Calculated properties

According to optB88-vdW, Hf4ZrS9Te (space group P3m1) (remark: doubtful: it includes the strain energy of another functional's geometry) has an E_form of -1.74 eV/atom. According to HSE06, orthorhombic PbMg2Se2Te (space group #36) has a volume per atom of 31.7 Å³ per atom. According to PBEsol, orthorhombic Ga5Co6Ge (space group #65) (ferromagnetic (001) planes stacked antiferromagnetically) has a net spin moment of 0.00 Bohr magnetons per atom. At the MACE-MPA-0 (machine-learned potential) level, rhombohedral magnesium cyanamide (space group #166) (biaxially strained by -0.5% in the (11-20) plane) shows a volume per atom of 11.4 Å³ per atom. At the MACE-MPA-0 (machine-learned potential) level, hexagonal Zn3Pt2Ce (space group #191) shows a compression modulus of 110 GPa. According to MS0, rhombohedral InDySe2 (space group #166) has a net spin moment of 1.17 Bohr magnetons per atom. At the r²SCAN level, rhombohedral Mn2MgGeO6 (space group #146) (lattice parameters set to MgMn2SnO6 values) shows a calculated band gap of 0.60 eV. At the CHGNet 0.3.0 (machine-learned potential) level, orthorhombic SnSc4Se3 (space group #65) shows a volume per atom of 22.0 Å³ per atom.